DFT results

Within DFT (r2SCAN), La4Pt2Cu3Ag3 (Fmm2, No. 42) is found to have a mean interatomic distance between silver and its 3 nearest neighbouring atoms of 2.654 Å.